Relaxed structures from a DFT study of an ordered alloy with Al on 1 of 16 Ge sites in Ge (Fd-3m); neutral Ge15Al cell of symmetry F-43m, in shear on (111) along [11-2]

They can include metastable forms, forms that only their symmetry keeps from distorting, and reference structures, such as a clean host or a free molecule. Many lattices were held, and may come from another functional.

The crystal with its guest (Ge15Al), relaxed in r2SCAN with the lattice free:
{"group": "F-43m", "cell": {"a": 11.389}, "sites": [["Al", "4b", 0, 0, 0.5], ["Ge", "4a", 0, 0, 0], ["Ge", "16e", 0.1242, 0.1242, 0.3758], ["Ge", "16e", 0.1254, 0.1254, 0.8746], ["Ge", "24g", 0.0025, 0.25, 0.25]]}

The crystal with its guest (Ge15Al), relaxed in r2SCAN with its shear strain held at 1.4% and its other strains free:
{"group": "Cm", "cell": {"a": 13.877, "b": 8.065, "c": 8.098, "beta": 125.51}, "sites": [["Al", "2a", 0.4996, 0.5, 0.9993], ["Ge", "2a", 0.0024, 0.5, 0.0022], ["Ge", "2a", 0.3747, 0, 0.6256], ["Ge", "2a", 0.3747, 0, 0.1242], ["Ge", "2a", 0.3762, 0.5, 0.6277], ["Ge", "2a", 0.3763, 0.5, 0.1252], ["Ge", "2a", 0.4973, 0.5, 0.4971], ["Ge", "2a", 0.4999, 0, 0.4997], ["Ge", "4b", 0.1242, 0.2485, 0.1245], ["Ge", "4b", 0.1256, 0.2493, 0.6258], ["Ge", "4b", 0.2498, 0.2524, 0.0021], ["Ge", "4b", 0.2499, 0.2525, 0.4972]]}

The crystal with its guest (Ge15Al), relaxed in r2SCAN with its shear strain held at 3.5% and its other strains free:
{"group": "Cm", "cell": {"a": 13.785, "b": 8.09, "c": 8.171, "beta": 125.92}, "sites": [["Al", "2a", 0.4992, 0.5, 0.9984], ["Ge", "2a", 0.0022, 0.5, 0.0017], ["Ge", "2a", 0.3748, 0, 0.1245], ["Ge", "2a", 0.3748, 0, 0.6257], ["Ge", "2a", 0.3767, 0.5, 0.6281], ["Ge", "2a", 0.3768, 0.5, 0.1266], ["Ge", "2a", 0.4972, 0.5, 0.4969], ["Ge", "2a", 0.4996, 0, 0.4992], ["Ge", "4b", 0.124, 0.2487, 0.1249], ["Ge", "4b", 0.126, 0.2495, 0.6262], ["Ge", "4b", 0.2496, 0.2524, 0.0016], ["Ge", "4b", 0.2497, 0.2525, 0.4968]]}

The crystal with its guest (Ge15Al), relaxed in r2SCAN with its shear strain held at 7% and its other strains free:
{"group": "Cm", "cell": {"a": 13.65, "b": 8.127, "c": 8.296, "beta": 126.73}, "sites": [["Al", "2a", 0.4985, 0.5, 0.9972], ["Ge", "2a", 0.0016, 0.5, 0.0008], ["Ge", "2a", 0.3749, 0, 0.125], ["Ge", "2a", 0.375, 0, 0.6256], ["Ge", "2a", 0.3778, 0.5, 0.6287], ["Ge", "2a", 0.3781, 0.5, 0.1289], ["Ge", "2a", 0.4968, 0.5, 0.4964], ["Ge", "2a", 0.4992, 0, 0.4985], ["Ge", "4b", 0.1241, 0.2491, 0.1254], ["Ge", "4b", 0.1265, 0.2497, 0.6269], ["Ge", "4b", 0.2491, 0.2524, 0.0008], ["Ge", "4b", 0.2493, 0.2525, 0.4963]]}

The crystal with its guest (Ge15Al), relaxed in r2SCAN with its shear strain held at 10.5% and its other strains free:
{"group": "Cm", "cell": {"a": 13.525, "b": 8.177, "c": 8.419, "beta": 127.66}, "sites": [["Al", "2a", 0.498, 0.5, 0.9964], ["Ge", "2a", 0.0012, 0.5, 0.0003], ["Ge", "2a", 0.3749, 0, 0.6254], ["Ge", "2a", 0.3749, 0, 0.1254], ["Ge", "2a", 0.3786, 0.5, 0.6287], ["Ge", "2a", 0.379, 0.5, 0.1305], ["Ge", "2a", 0.497, 0.5, 0.4965], ["Ge", "2a", 0.4989, 0, 0.4982], ["Ge", "4b", 0.1237, 0.2494, 0.1251], ["Ge", "4b", 0.1271, 0.25, 0.6277], ["Ge", "4b", 0.2489, 0.2525, 0.0006], ["Ge", "4b", 0.249, 0.2526, 0.496]]}

The crystal with its guest (Ge15Al), relaxed in r2SCAN with its shear strain held at 14% and its other strains free:
{"group": "Cm", "cell": {"a": 13.418, "b": 8.223, "c": 8.545, "beta": 128.67}, "sites": [["Al", "2a", 0.4973, 0.5, 0.9958], ["Ge", "2a", 0.0006, 0.5, 0.9997], ["Ge", "2a", 0.375, 0, 0.6253], ["Ge", "2a", 0.375, 0, 0.1257], ["Ge", "2a", 0.3796, 0.5, 0.629], ["Ge", "2a", 0.3801, 0.5, 0.1323], ["Ge", "2a", 0.497, 0.5, 0.4965], ["Ge", "2a", 0.4983, 0, 0.4976], ["Ge", "4b", 0.1235, 0.2497, 0.1248], ["Ge", "4b", 0.1279, 0.2503, 0.6284], ["Ge", "4b", 0.2485, 0.2527, 0.0003], ["Ge", "4b", 0.2486, 0.2527, 0.4955]]}

The crystal with its guest (Ge15Al), relaxed in r2SCAN with its shear strain held at 17.5% and its other strains free:
{"group": "Cm", "cell": {"a": 13.321, "b": 8.264, "c": 8.67, "beta": 129.73}, "sites": [["Al", "2a", 0.4967, 0.5, 0.9951], ["Ge", "2a", 0.3749, 0, 0.625], ["Ge", "2a", 0.375, 0, 0.1259], ["Ge", "2a", 0.3807, 0.5, 0.6294], ["Ge", "2a", 0.3816, 0.5, 0.1341], ["Ge", "2a", 0.4973, 0.5, 0.4967], ["Ge", "2a", 0.4977, 0, 0.4971], ["Ge", "2a", 0.4996, 0, 0.9988], ["Ge", "4b", 0.1232, 0.25, 0.1244], ["Ge", "4b", 0.1288, 0.2506, 0.6294], ["Ge", "4b", 0.2481, 0.2531, 0.495], ["Ge", "4b", 0.2482, 0.253, 0.0002]]}

The crystal with its guest (Ge15Al), relaxed in r2SCAN with its shear strain held at 21% and its other strains free:
{"group": "Cm", "cell": {"a": 13.255, "b": 8.301, "c": 8.803, "beta": 130.86}, "sites": [["Al", "2a", 0.4961, 0.5, 0.9948], ["Ge", "2a", 0.375, 0, 0.6249], ["Ge", "2a", 0.3751, 0, 0.1261], ["Ge", "2a", 0.3823, 0.5, 0.6304], ["Ge", "2a", 0.3828, 0.5, 0.1358], ["Ge", "2a", 0.4967, 0, 0.4962], ["Ge", "2a", 0.4974, 0.5, 0.4969], ["Ge", "2a", 0.4985, 0, 0.9979], ["Ge", "4b", 0.1232, 0.2503, 0.1242], ["Ge", "4b", 0.1298, 0.2509, 0.6302], ["Ge", "4b", 0.2475, 0.2534, 0.9996], ["Ge", "4b", 0.2475, 0.2534, 0.4944]]}

The crystal with its guest (Ge15Al), relaxed in r2SCAN with its shear strain held at 24.5% and its other strains free:
{"group": "Cm", "cell": {"a": 13.193, "b": 8.337, "c": 8.933, "beta": 132.02}, "sites": [["Al", "2a", 0.4955, 0.5, 0.9946], ["Ge", "2a", 0.3752, 0, 0.1264], ["Ge", "2a", 0.3753, 0, 0.6249], ["Ge", "2a", 0.3838, 0.5, 0.6313], ["Ge", "2a", 0.3843, 0.5, 0.1377], ["Ge", "2a", 0.4956, 0, 0.4951], ["Ge", "2a", 0.497, 0, 0.9966], ["Ge", "2a", 0.4975, 0.5, 0.4972], ["Ge", "4b", 0.1232, 0.2508, 0.124], ["Ge", "4b", 0.1309, 0.2513, 0.6312], ["Ge", "4b", 0.2468, 0.2537, 0.999], ["Ge", "4b", 0.2469, 0.2537, 0.4939]]}

The crystal with its guest (Ge15Al), relaxed in r2SCAN with its shear strain held at 35% and its other strains free:
{"group": "Cm", "cell": {"a": 13.049, "b": 8.394, "c": 9.151, "beta": 134.36}, "sites": [["Al", "2a", 0.0002, 0, 0.008], ["Ge", "2a", 0.0002, 0.5, 0.0092], ["Ge", "2a", 0.0002, 0, 0.5094], ["Ge", "2a", 0.2452, 0.5, 0.8558], ["Ge", "2a", 0.2489, 0, 0.8713], ["Ge", "2a", 0.251, 0.5, 0.3733], ["Ge", "2a", 0.2544, 0, 0.3651], ["Ge", "2a", 0.4999, 0, 0.5025], ["Ge", "4b", 0, 0.2476, 0.3643], ["Ge", "4b", 0.2476, 0.2541, 0.0045], ["Ge", "4b", 0.2527, 0.2459, 0.5095], ["Ge", "4b", 0.4997, 0.2478, 0.8745]]}

The crystal with its guest (Ge15Al), relaxed in r2SCAN with its shear strain held at 28% and its other strains free:
{"group": "Cm", "cell": {"a": 13.14, "b": 8.367, "c": 9.062, "beta": 133.19}, "sites": [["Al", "2a", 0.4949, 0.5, 0.9942], ["Ge", "2a", 0.3756, 0, 0.1268], ["Ge", "2a", 0.3757, 0, 0.6249], ["Ge", "2a", 0.3855, 0.5, 0.6325], ["Ge", "2a", 0.3859, 0.5, 0.1398], ["Ge", "2a", 0.4943, 0, 0.4937], ["Ge", "2a", 0.4953, 0, 0.9949], ["Ge", "2a", 0.4975, 0.5, 0.4974], ["Ge", "4b", 0.1234, 0.2513, 0.124], ["Ge", "4b", 0.1323, 0.2516, 0.6326], ["Ge", "4b", 0.2459, 0.2539, 0.9982], ["Ge", "4b", 0.246, 0.2539, 0.4931]]}

The crystal with its guest (Ge15Al), relaxed in r2SCAN with its shear strain held at 31.5% and its other strains free:
{"group": "Cm", "cell": {"a": 13.103, "b": 8.384, "c": 9.194, "beta": 134.39}, "sites": [["Al", "2a", 0.4938, 0.5, 0.9936], ["Ge", "2a", 0.3764, 0, 0.6256], ["Ge", "2a", 0.3767, 0, 0.1277], ["Ge", "2a", 0.3873, 0.5, 0.1415], ["Ge", "2a", 0.3876, 0.5, 0.6339], ["Ge", "2a", 0.4925, 0, 0.4923], ["Ge", "2a", 0.4933, 0, 0.9931], ["Ge", "2a", 0.4976, 0.5, 0.4974], ["Ge", "4b", 0.1241, 0.2517, 0.1244], ["Ge", "4b", 0.1338, 0.252, 0.6339], ["Ge", "4b", 0.2447, 0.254, 0.9972], ["Ge", "4b", 0.2447, 0.2541, 0.492]]}

The crystal with its guest (Ge15Al), relaxed in PBEsol with the lattice free:
{"group": "F-43m", "cell": {"a": 11.373}, "sites": [["Al", "4a", 0, 0, 0], ["Ge", "4b", 0, 0, 0.5], ["Ge", "16e", 0.1242, 0.1242, 0.8758], ["Ge", "16e", 0.1254, 0.1254, 0.3746], ["Ge", "24g", 0.0025, 0.25, 0.75]]}

The crystal with its guest (Ge15Al), relaxed in PBEsol with its shear strain held at 1.4% and its other strains free:
{"group": "Cm", "cell": {"a": 13.861, "b": 8.053, "c": 8.088, "beta": 125.51}, "sites": [["Al", "2a", 0.4996, 0.5, 0.9992], ["Ge", "2a", 0.0023, 0.5, 0.0021], ["Ge", "2a", 0.3747, 0, 0.1241], ["Ge", "2a", 0.3747, 0, 0.6256], ["Ge", "2a", 0.3762, 0.5, 0.6276], ["Ge", "2a", 0.3763, 0.5, 0.1254], ["Ge", "2a", 0.4974, 0.5, 0.4972], ["Ge", "2a", 0.4998, 0, 0.4996], ["Ge", "4b", 0.1242, 0.2486, 0.1246], ["Ge", "4b", 0.1257, 0.2492, 0.6259], ["Ge", "4b", 0.2498, 0.2525, 0.0021], ["Ge", "4b", 0.2498, 0.2525, 0.4972]]}

The crystal with its guest (Ge15Al), relaxed in PBEsol with its shear strain held at 3.5% and its other strains free:
{"group": "Cm", "cell": {"a": 13.766, "b": 8.08, "c": 8.159, "beta": 125.93}, "sites": [["Al", "2a", 0.4992, 0.5, 0.9982], ["Ge", "2a", 0.0021, 0.5, 0.0016], ["Ge", "2a", 0.3747, 0, 0.6256], ["Ge", "2a", 0.3747, 0, 0.1244], ["Ge", "2a", 0.3767, 0.5, 0.6278], ["Ge", "2a", 0.3769, 0.5, 0.1268], ["Ge", "2a", 0.4973, 0.5, 0.497], ["Ge", "2a", 0.4997, 0, 0.4993], ["Ge", "4b", 0.1241, 0.2488, 0.1249], ["Ge", "4b", 0.126, 0.2494, 0.6263], ["Ge", "4b", 0.2496, 0.2524, 0.0016], ["Ge", "4b", 0.2497, 0.2525, 0.4968]]}

The crystal with its guest (Ge15Al), relaxed in PBEsol with its shear strain held at 7% and its other strains free:
{"group": "Cm", "cell": {"a": 13.629, "b": 8.115, "c": 8.282, "beta": 126.77}, "sites": [["Al", "2a", 0.4982, 0.5, 0.9967], ["Ge", "2a", 0.0015, 0.5, 0.0008], ["Ge", "2a", 0.3749, 0, 0.125], ["Ge", "2a", 0.3749, 0, 0.6257], ["Ge", "2a", 0.3778, 0.5, 0.6282], ["Ge", "2a", 0.3782, 0.5, 0.1291], ["Ge", "2a", 0.4972, 0.5, 0.4967], ["Ge", "2a", 0.4991, 0, 0.4985], ["Ge", "4b", 0.1241, 0.2491, 0.1253], ["Ge", "4b", 0.1267, 0.2498, 0.6272], ["Ge", "4b", 0.2491, 0.2525, 0.001], ["Ge", "4b", 0.2492, 0.2526, 0.4962]]}

The crystal with its guest (Ge15Al), relaxed in PBEsol with its shear strain held at 10.5% and its other strains free:
{"group": "Cm", "cell": {"a": 13.499, "b": 8.171, "c": 8.405, "beta": 127.64}, "sites": [["Al", "2a", 0.4975, 0.5, 0.9957], ["Ge", "2a", 0.0011, 0.5, 0.0001], ["Ge", "2a", 0.3749, 0, 0.1254], ["Ge", "2a", 0.3749, 0, 0.6256], ["Ge", "2a", 0.3785, 0.5, 0.6281], ["Ge", "2a", 0.3791, 0.5, 0.1309], ["Ge", "2a", 0.4974, 0.5, 0.4967], ["Ge", "2a", 0.4988, 0, 0.4981], ["Ge", "4b", 0.1237, 0.2493, 0.1251], ["Ge", "4b", 0.1274, 0.2501, 0.6281], ["Ge", "4b", 0.2489, 0.2526, 0.0007], ["Ge", "4b", 0.249, 0.2526, 0.4958]]}

The crystal with its guest (Ge15Al), relaxed in PBEsol with its shear strain held at 14% and its other strains free:
{"group": "Cm", "cell": {"a": 13.39, "b": 8.214, "c": 8.527, "beta": 128.68}, "sites": [["Al", "2a", 0.4966, 0.5, 0.9947], ["Ge", "2a", 0.0003, 0.5, 0.9994], ["Ge", "2a", 0.3749, 0, 0.1256], ["Ge", "2a", 0.3749, 0, 0.6253], ["Ge", "2a", 0.3796, 0.5, 0.6284], ["Ge", "2a", 0.3805, 0.5, 0.1328], ["Ge", "2a", 0.4977, 0.5, 0.4969], ["Ge", "2a", 0.4982, 0, 0.4974], ["Ge", "4b", 0.1234, 0.2495, 0.1249], ["Ge", "4b", 0.1283, 0.2505, 0.6291], ["Ge", "4b", 0.2485, 0.2529, 0.0005], ["Ge", "4b", 0.2485, 0.2529, 0.4953]]}

The crystal with its guest (Ge15Al), relaxed in PBEsol with its shear strain held at 17.5% and its other strains free:
{"group": "Cm", "cell": {"a": 13.299, "b": 8.256, "c": 8.654, "beta": 129.75}, "sites": [["Al", "2a", 0.4958, 0.5, 0.9939], ["Ge", "2a", 0.3749, 0, 0.625], ["Ge", "2a", 0.3749, 0, 0.1257], ["Ge", "2a", 0.381, 0.5, 0.629], ["Ge", "2a", 0.3819, 0.5, 0.1349], ["Ge", "2a", 0.4973, 0, 0.4964], ["Ge", "2a", 0.4981, 0.5, 0.4973], ["Ge", "2a", 0.4991, 0, 0.9982], ["Ge", "4b", 0.1233, 0.2499, 0.1247], ["Ge", "4b", 0.1294, 0.251, 0.6302], ["Ge", "4b", 0.2479, 0.2532, 0.4947], ["Ge", "4b", 0.2479, 0.2532, 0.0002]]}

The crystal with its guest (Ge15Al), relaxed in PBEsol with its shear strain held at 21% and its other strains free:
{"group": "Cm", "cell": {"a": 13.226, "b": 8.295, "c": 8.782, "beta": 130.91}, "sites": [["Al", "2a", 0.4951, 0.5, 0.9936], ["Ge", "2a", 0.375, 0, 0.126], ["Ge", "2a", 0.3751, 0, 0.6249], ["Ge", "2a", 0.3826, 0.5, 0.6298], ["Ge", "2a", 0.3834, 0.5, 0.1369], ["Ge", "2a", 0.4962, 0, 0.4955], ["Ge", "2a", 0.4974, 0, 0.9968], ["Ge", "2a", 0.4986, 0.5, 0.4981], ["Ge", "4b", 0.1232, 0.2504, 0.1243], ["Ge", "4b", 0.1307, 0.2514, 0.6313], ["Ge", "4b", 0.2472, 0.2535, 0.494], ["Ge", "4b", 0.2472, 0.2536, 0.9997]]}

The crystal with its guest (Ge15Al), relaxed in PBEsol with its shear strain held at 28% and its other strains free:
{"group": "Cm", "cell": {"a": 13.096, "b": 8.349, "c": 9.034, "beta": 133.22}, "sites": [["Al", "2a", 0.4922, 0.5, 0.9915], ["Ge", "2a", 0.376, 0, 0.1271], ["Ge", "2a", 0.3761, 0, 0.6256], ["Ge", "2a", 0.3864, 0.5, 0.6322], ["Ge", "2a", 0.3869, 0.5, 0.1418], ["Ge", "2a", 0.4935, 0, 0.493], ["Ge", "2a", 0.4936, 0, 0.9932], ["Ge", "2a", 0.4995, 0.5, 0.4993], ["Ge", "4b", 0.1235, 0.2511, 0.1241], ["Ge", "4b", 0.134, 0.2523, 0.6343], ["Ge", "4b", 0.2452, 0.2541, 0.998], ["Ge", "4b", 0.2452, 0.254, 0.4917]]}

The crystal with its guest (Ge15Al), relaxed in PBEsol with its shear strain held at 31.5% and its other strains free:
{"group": "Cm", "cell": {"a": 13.057, "b": 8.358, "c": 9.163, "beta": 134.44}, "sites": [["Al", "2a", 0.49, 0.5, 0.9897], ["Ge", "2a", 0.3771, 0, 0.128], ["Ge", "2a", 0.3772, 0, 0.6264], ["Ge", "2a", 0.3886, 0.5, 0.6334], ["Ge", "2a", 0.3886, 0.5, 0.1441], ["Ge", "2a", 0.4913, 0, 0.9912], ["Ge", "2a", 0.4916, 0, 0.4914], ["Ge", "2a", 0.4999, 0.5, 0.4997], ["Ge", "4b", 0.1246, 0.2515, 0.1248], ["Ge", "4b", 0.1361, 0.253, 0.6362], ["Ge", "4b", 0.2435, 0.2542, 0.9966], ["Ge", "4b", 0.2436, 0.2542, 0.4903]]}

The crystal with its guest (Ge15Al), relaxed in PBEsol with its shear strain held at 24.5% and its other strains free:
{"group": "Cm", "cell": {"a": 13.154, "b": 8.327, "c": 8.906, "beta": 132.06}, "sites": [["Al", "2a", 0.4938, 0.5, 0.9925], ["Ge", "2a", 0.375, 0, 0.1261], ["Ge", "2a", 0.3759, 0, 0.6255], ["Ge", "2a", 0.3841, 0.5, 0.6305], ["Ge", "2a", 0.3854, 0.5, 0.1395], ["Ge", "2a", 0.495, 0, 0.4942], ["Ge", "2a", 0.4958, 0, 0.9955], ["Ge", "2a", 0.4989, 0.5, 0.4986], ["Ge", "4b", 0.1233, 0.2508, 0.1242], ["Ge", "4b", 0.1321, 0.2518, 0.6326], ["Ge", "4b", 0.2463, 0.254, 0.9989], ["Ge", "4b", 0.2464, 0.2535, 0.4931]]}

The crystal with its guest (Ge15Al), relaxed in RPBE with the lattice free:
{"group": "F-43m", "cell": {"a": 11.648}, "sites": [["Al", "4a", 0, 0, 0], ["Ge", "4b", 0, 0, 0.5], ["Ge", "16e", 0.1238, 0.1238, 0.1238], ["Ge", "16e", 0.1254, 0.1254, 0.6254], ["Ge", "24g", 0.0027, 0.25, 0.25]]}

The crystal with its guest (Ge15Al), relaxed in RPBE with its shear strain held at 1.4% and its other strains free:
{"group": "Cm", "cell": {"a": 14.198, "b": 8.252, "c": 8.284, "beta": 125.53}, "sites": [["Al", "2a", 0.4997, 0.5, 0.9994], ["Ge", "2a", 0.0026, 0.5, 0.0024], ["Ge", "2a", 0.3746, 0, 0.6255], ["Ge", "2a", 0.3746, 0, 0.1239], ["Ge", "2a", 0.3765, 0.5, 0.6287], ["Ge", "2a", 0.3766, 0.5, 0.1248], ["Ge", "2a", 0.4972, 0.5, 0.4971], ["Ge", "2a", 0.4999, 0, 0.4997], ["Ge", "4b", 0.1238, 0.2478, 0.1241], ["Ge", "4b", 0.1256, 0.2492, 0.6257], ["Ge", "4b", 0.2499, 0.2527, 0.0024], ["Ge", "4b", 0.2499, 0.2527, 0.4971]]}

The crystal with its guest (Ge15Al), relaxed in RPBE with its shear strain held at 3.5% and its other strains free:
{"group": "Cm", "cell": {"a": 14.101, "b": 8.275, "c": 8.358, "beta": 125.93}, "sites": [["Al", "2a", 0.4993, 0.5, 0.9984], ["Ge", "2a", 0.0024, 0.5, 0.002], ["Ge", "2a", 0.3747, 0, 0.1243], ["Ge", "2a", 0.3747, 0, 0.6256], ["Ge", "2a", 0.377, 0.5, 0.629], ["Ge", "2a", 0.3772, 0.5, 0.1262], ["Ge", "2a", 0.497, 0.5, 0.4968], ["Ge", "2a", 0.4997, 0, 0.4993], ["Ge", "4b", 0.1237, 0.248, 0.1244], ["Ge", "4b", 0.126, 0.2494, 0.6262], ["Ge", "4b", 0.2496, 0.2526, 0.0019], ["Ge", "4b", 0.2497, 0.2527, 0.4967]]}

The crystal with its guest (Ge15Al), relaxed in RPBE with its shear strain held at 7% and its other strains free:
{"group": "Cm", "cell": {"a": 13.958, "b": 8.312, "c": 8.484, "beta": 126.74}, "sites": [["Al", "2a", 0.4985, 0.5, 0.9972], ["Ge", "2a", 0.0019, 0.5, 0.0012], ["Ge", "2a", 0.3748, 0, 0.1249], ["Ge", "2a", 0.3748, 0, 0.6257], ["Ge", "2a", 0.378, 0.5, 0.6294], ["Ge", "2a", 0.3784, 0.5, 0.1283], ["Ge", "2a", 0.4968, 0.5, 0.4963], ["Ge", "2a", 0.4992, 0, 0.4986], ["Ge", "4b", 0.1237, 0.2484, 0.1249], ["Ge", "4b", 0.1266, 0.2497, 0.627], ["Ge", "4b", 0.2492, 0.2527, 0.0011], ["Ge", "4b", 0.2493, 0.2527, 0.4962]]}

The crystal with its guest (Ge15Al), relaxed in RPBE with its shear strain held at 10.5% and its other strains free:
{"group": "Cm", "cell": {"a": 13.842, "b": 8.366, "c": 8.616, "beta": 127.66}, "sites": [["Al", "2a", 0.498, 0.5, 0.9964], ["Ge", "2a", 0.0015, 0.5, 0.0008], ["Ge", "2a", 0.3749, 0, 0.1253], ["Ge", "2a", 0.3749, 0, 0.6255], ["Ge", "2a", 0.3787, 0.5, 0.6294], ["Ge", "2a", 0.3792, 0.5, 0.1298], ["Ge", "2a", 0.4969, 0.5, 0.4964], ["Ge", "2a", 0.4989, 0, 0.4983], ["Ge", "4b", 0.1233, 0.2487, 0.1246], ["Ge", "4b", 0.1272, 0.25, 0.6277], ["Ge", "4b", 0.2489, 0.2527, 0.0009], ["Ge", "4b", 0.2491, 0.2528, 0.4959]]}

The crystal with its guest (Ge15Al), relaxed in RPBE with its shear strain held at 14% and its other strains free:
{"group": "Cm", "cell": {"a": 13.734, "b": 8.408, "c": 8.746, "beta": 128.66}, "sites": [["Al", "2a", 0.4973, 0.5, 0.9957], ["Ge", "2a", 0.0008, 0.5, 0.0001], ["Ge", "2a", 0.375, 0, 0.6254], ["Ge", "2a", 0.375, 0, 0.1256], ["Ge", "2a", 0.3797, 0.5, 0.6298], ["Ge", "2a", 0.3803, 0.5, 0.1315], ["Ge", "2a", 0.4969, 0.5, 0.4963], ["Ge", "2a", 0.4984, 0, 0.4977], ["Ge", "4b", 0.1232, 0.249, 0.1245], ["Ge", "4b", 0.1279, 0.2502, 0.6285], ["Ge", "4b", 0.2486, 0.2529, 0.0006], ["Ge", "4b", 0.2486, 0.2529, 0.4954]]}

The crystal with its guest (Ge15Al), relaxed in RPBE with its shear strain held at 17.5% and its other strains free:
{"group": "Cm", "cell": {"a": 13.644, "b": 8.452, "c": 8.879, "beta": 129.7}, "sites": [["Al", "2a", 0.4967, 0.5, 0.9952], ["Ge", "2a", 0.375, 0, 0.1258], ["Ge", "2a", 0.375, 0, 0.6253], ["Ge", "2a", 0.3809, 0.5, 0.6304], ["Ge", "2a", 0.3816, 0.5, 0.1332], ["Ge", "2a", 0.497, 0.5, 0.4964], ["Ge", "2a", 0.4977, 0, 0.497], ["Ge", "2a", 0.4999, 0, 0.9992], ["Ge", "4b", 0.1231, 0.2493, 0.1243], ["Ge", "4b", 0.1288, 0.2505, 0.6294], ["Ge", "4b", 0.2481, 0.2531, 0.0002], ["Ge", "4b", 0.2481, 0.2531, 0.4948]]}

The crystal with its guest (Ge15Al), relaxed in RPBE with its shear strain held at 21% and its other strains free:
{"group": "Cm", "cell": {"a": 13.559, "b": 8.482, "c": 9.007, "beta": 130.83}, "sites": [["Al", "2a", 0.496, 0.5, 0.9946], ["Ge", "2a", 0.3752, 0, 0.1261], ["Ge", "2a", 0.3752, 0, 0.6252], ["Ge", "2a", 0.3822, 0.5, 0.6311], ["Ge", "2a", 0.3828, 0.5, 0.1349], ["Ge", "2a", 0.4968, 0, 0.4962], ["Ge", "2a", 0.4972, 0.5, 0.4967], ["Ge", "2a", 0.4987, 0, 0.9982], ["Ge", "4b", 0.1231, 0.2496, 0.1241], ["Ge", "4b", 0.1298, 0.2508, 0.6304], ["Ge", "4b", 0.2475, 0.2534, 0.9998], ["Ge", "4b", 0.2475, 0.2534, 0.4943]]}

The crystal with its guest (Ge15Al), relaxed in RPBE with its shear strain held at 24.5% and its other strains free:
{"group": "Cm", "cell": {"a": 13.495, "b": 8.522, "c": 9.139, "beta": 131.99}, "sites": [["Al", "2a", 0.4953, 0.5, 0.9942], ["Ge", "2a", 0.3753, 0, 0.1263], ["Ge", "2a", 0.3754, 0, 0.6251], ["Ge", "2a", 0.3837, 0.5, 0.632], ["Ge", "2a", 0.3843, 0.5, 0.1368], ["Ge", "2a", 0.4958, 0, 0.4952], ["Ge", "2a", 0.4974, 0, 0.9969], ["Ge", "2a", 0.4974, 0.5, 0.4971], ["Ge", "4b", 0.123, 0.25, 0.1239], ["Ge", "4b", 0.131, 0.2512, 0.6315], ["Ge", "4b", 0.2468, 0.2537, 0.9993], ["Ge", "4b", 0.2468, 0.2537, 0.4936]]}

The crystal with its guest (Ge15Al), relaxed in RPBE with its shear strain held at 31.5% and its other strains free:
{"group": "Cm", "cell": {"a": 13.411, "b": 8.561, "c": 9.409, "beta": 134.39}, "sites": [["Al", "2a", 0.4936, 0.5, 0.9932], ["Ge", "2a", 0.3764, 0, 0.1274], ["Ge", "2a", 0.3764, 0, 0.6257], ["Ge", "2a", 0.3881, 0.5, 0.1413], ["Ge", "2a", 0.3881, 0.5, 0.635], ["Ge", "2a", 0.4922, 0, 0.492], ["Ge", "2a", 0.4925, 0, 0.9924], ["Ge", "2a", 0.4979, 0.5, 0.4978], ["Ge", "4b", 0.1241, 0.2513, 0.1244], ["Ge", "4b", 0.1345, 0.2522, 0.6345], ["Ge", "4b", 0.2444, 0.2543, 0.9972], ["Ge", "4b", 0.2445, 0.2543, 0.4914]]}

The crystal with its guest (Ge15Al), relaxed in RPBE with its shear strain held at 28% and its other strains free:
{"group": "Cm", "cell": {"a": 13.445, "b": 8.555, "c": 9.273, "beta": 133.18}, "sites": [["Al", "2a", 0.0053, 0, 0.006], ["Ge", "2a", 0.0023, 0, 0.5026], ["Ge", "2a", 0.0047, 0.5, 0.0051], ["Ge", "2a", 0.0059, 0.5, 0.5063], ["Ge", "2a", 0.1139, 0, 0.8611], ["Ge", "2a", 0.1142, 0, 0.3664], ["Ge", "2a", 0.1244, 0.5, 0.8735], ["Ge", "2a", 0.1245, 0.5, 0.375], ["Ge", "4b", 0.2541, 0.2459, 0.5072], ["Ge", "4b", 0.2542, 0.246, 0.0016], ["Ge", "4b", 0.3675, 0.2483, 0.3671], ["Ge", "4b", 0.3767, 0.2494, 0.8761]]}
